First-principles data

With PBE+D3, we obtain for Al2AsSb (space group R3m) (-1.6% biaxial strain in the (0001) plane) (remark: doubtful: it includes the strain energy of another functional's geometry) an energy relative to the unstrained structure of 0.739 meV per atom.

With PBE+D3(BJ), we obtain for SnWS4 (space group P-6m2) (-2.4% biaxial strain in the (0001) plane) an energy relative to the unstrained structure of 18.64 meV per atom and an average in-plane stress (σxx + σyy)/2 (tensile > 0) of -6.539 GPa.

Calculations on GaIn2ScO6 (space group R3) (+2.4% biaxial strain in the (0001) plane, other dimensions held) with MACE-MPA-0 (machine-learned potential) yield an energy relative to the unstrained structure of 16.59 meV per atom and an average in-plane stress (σxx + σyy)/2 (tensile > 0) of 8.710 GPa.

With DFT (PBE), we obtain for In2SrSbP (space group P6_3mc) (+1% uniaxial strain along [0001]) an energy relative to the unstrained structure of 0.598 meV per atom and an applied uniaxial stress (σ > 0 for tension) of 0.629 GPa.

Calculations on AlTi4C2As (space group P-6m2) (+2% uniaxial strain along [1-100]) with MACE-MPA-0 (machine-learned potential) yield an energy relative to the unstrained structure of 3.534 meV per atom and an applied uniaxial stress (σ > 0 for tension) of 4.179 GPa.

Calculations on φ-In2Ag (space group I4/mcm) (+1.2% biaxial strain in the (100) plane) with MACE-MPA-0 (machine-learned potential) yield an energy relative to the unstrained structure of 0.981 meV per atom and an average in-plane stress (σxx + σyy)/2 (tensile > 0) of 0.547 GPa.

Calculations on WZ InP (-1% uniaxial strain along [0001]) with r2SCAN+D4 yield an energy relative to the unstrained structure of 0.971 meV per atom and an applied uniaxial stress (σ > 0 for tension) of -1.218 GPa.

Calculations on NbTa3TiC5 (space group R3m) (+2.25% biaxial strain in the (10-10) plane) with SevenNet-l3i5 (machine-learned potential) yield an energy relative to the unstrained structure of 17.42 meV per atom and an average in-plane stress (σxx + σyy)/2 (tensile > 0) of 10.99 GPa.

Calculations on rhombohedral Sb (-1.5% biaxial strain in the (0001) plane, other dimensions held) with DFT (PBEsol) yield an energy relative to the unstrained structure of 5.858 meV per atom and an average in-plane stress (σxx + σyy)/2 (tensile > 0) of -2.044 GPa.

With PET-MAD-S 1.6 (machine-learned potential), we obtain for TiCuLi2NaSe4 (space group P-42m) (-2% biaxial strain in the (001) plane) an energy relative to the unstrained structure of 3.337 meV per atom and an average in-plane stress (σxx + σyy)/2 (tensile > 0) of -1.105 GPa.

With DFT (PBEsol), we obtain for InScO3 (space group P63/mmc) (+1% biaxial strain in the (0001) plane, other dimensions held) an energy relative to the unstrained structure of 3.165 meV per atom and an average in-plane stress (σxx + σyy)/2 (tensile > 0) of 4.160 GPa.

Calculations on AlIn2Cu3O6 (space group C2/m) (+1% biaxial strain in the (001) plane) with SevenNet-0 (machine-learned potential) yield an energy relative to the unstrained structure of 1.724 meV per atom and an average in-plane stress (σxx + σyy)/2 (tensile > 0) of 2.182 GPa.

Calculations on CoMn (space group P4/mmm) (-2% biaxial strain in the (110) plane) with DFT (PBE) (remark: doubtful: it includes the strain energy of another functional's geometry) yield an energy relative to the unstrained structure of 30.03 meV per atom.

With PET-MAD-S 1.6 (machine-learned potential), we obtain for WC-type WN (-1.5% biaxial strain in the (0001) plane) an energy relative to the unstrained structure of 8.730 meV per atom and an average in-plane stress (σxx + σyy)/2 (tensile > 0) of -9.701 GPa.

With MACE-MPA-0 (machine-learned potential), we obtain for Nb3TaO8 (space group C2/m) (-2% uniaxial strain along [100]) an energy relative to the unstrained structure of 1.899 meV per atom and an applied uniaxial stress (σ > 0 for tension) of -2.378 GPa.

With MACE-MPA-0 (machine-learned potential), we obtain for Nb5Ge3 (space group I4/mcm) (+2% biaxial strain in the (001) plane, other dimensions held) an energy relative to the unstrained structure of 19.57 meV per atom and an average in-plane stress (σxx + σyy)/2 (tensile > 0) of 8.735 GPa.

Calculations on VNb2Ta3N6 (space group Pm) (-2% biaxial strain in the (100) plane) with PET-OMat-S (machine-learned potential) yield an energy relative to the unstrained structure of 18.22 meV per atom and an average in-plane stress (σxx + σyy)/2 (tensile > 0) of -14.25 GPa.

With GFN1-xTB (tight binding), we obtain for hcp Ru (space group P6_3/mmc) (-1.6% biaxial strain in the (10-10) plane) an energy relative to the unstrained structure of 10.59 meV per atom and an average in-plane stress (σxx + σyy)/2 (tensile > 0) of -8.578 GPa.

With DFT (PBEsol), we obtain for InGaSb2 (space group P3m1) (-2.4% biaxial strain in the (10-10) plane) an energy relative to the unstrained structure of 10.96 meV per atom and an average in-plane stress (σxx + σyy)/2 (tensile > 0) of -2.265 GPa.

With DFT (PBEsol), we obtain for SrC2N2S2 (space group C2/c) (-1.6% uniaxial strain along [010]) an energy relative to the unstrained structure of 0.483 meV per atom and an applied uniaxial stress (σ > 0 for tension) of -0.474 GPa.

With DFT (PBEsol), we obtain for InCsCl4 (space group P4_2/nmc) (-2.25% biaxial strain in the (001) plane) an energy relative to the unstrained structure of 2.719 meV per atom and an average in-plane stress (σxx + σyy)/2 (tensile > 0) of -0.464 GPa.

Calculations on Na2O (space group Pnma) (+2% uniaxial strain along [100]) with PET-OMAD-S (machine-learned potential) yield an energy relative to the unstrained structure of 1.265 meV per atom and an applied uniaxial stress (σ > 0 for tension) of 1.563 GPa.

With DFT (PBE), we obtain for alpha-GeTe (+1.2% uniaxial strain along [0001]) an energy relative to the unstrained structure of 0.353 meV per atom and an applied uniaxial stress (σ > 0 for tension) of 0.095 GPa.

Calculations on Co5Ru (space group P-3m1) (-1.2% biaxial strain in the (0001) plane) with SevenNet-l3i5 (machine-learned potential) yield an energy relative to the unstrained structure of 4.698 meV per atom and an average in-plane stress (σxx + σyy)/2 (tensile > 0) of -5.449 GPa.

With optB88-vdW, we obtain for PtZrSi (space group Pnma) (+3.6% shear strain between [001] and [010]) an energy relative to the unstrained structure of 7.036 meV per atom and a shearing stress of 3.693 GPa.

Calculations on Ba2AlTaO6 (space group P4/mmm) (-2% biaxial strain in the (100) plane) with PET-OMat-S (machine-learned potential) yield an energy relative to the unstrained structure of 10.24 meV per atom and an average in-plane stress (σxx + σyy)/2 (tensile > 0) of -6.522 GPa.

With DFT (PBEsol), we obtain for NbTa3Se16I2 (space group F222) (+1% uniaxial strain along [001]) an energy relative to the unstrained structure of 0.305 meV per atom and an applied uniaxial stress (σ > 0 for tension) of 0.417 GPa.

With DFT-LDA, we obtain for TiZr2HfO8 (space group C222) (-2% biaxial strain in the (001) plane) an energy relative to the unstrained structure of 6.411 meV per atom and an average in-plane stress (σxx + σyy)/2 (tensile > 0) of -3.768 GPa.

With DFT (PBEsol), we obtain for Fe9CoPd2 (space group P4/mmm) (+1.5% biaxial strain in the (001) plane, other dimensions held) (remark: doubtful) an energy relative to the unstrained structure of 6.291 meV per atom.

With DFT (PBEsol), we obtain for Sr2MgWO6 (space group Fm-3m) (+3.6% biaxial strain in the (001) plane, other dimensions held) an energy relative to the unstrained structure of 28.38 meV per atom and an average in-plane stress (σxx + σyy)/2 (tensile > 0) of 9.811 GPa.

Calculations on Al2Ga4P3Sb3 (space group P-4m2) (-2.4% uniaxial strain along [110]) with SevenNet-0 (machine-learned potential) yield an energy relative to the unstrained structure of 1.925 meV per atom and an applied uniaxial stress (σ > 0 for tension) of -0.995 GPa.

With MACE-MPA-0 (machine-learned potential), we obtain for NiPtFe2 (space group Cmmm) (-1% biaxial strain in the (010) plane) an energy relative to the unstrained structure of 1.786 meV per atom and an average in-plane stress (σxx + σyy)/2 (tensile > 0) of -2.266 GPa.